HSE06 gives orthorhombic Tl2OsCl3Br3 (space group Fmm2, orthorhombic) a magnetic moment per atom of 0.22 μ_B/atom.